Simulation summary

CdLi2I4 [No. 65] / HSE06+BSE (remark: doubtful: the k-points may have missed a band edge, or a crossing of bands) / EB of the lowest-lying direct exciton 0.430 eV
Al4Pd2Au [No. 65] / PBEsol (remark: without LO-TO splitting) / ω_max(Γ) 339 cm⁻¹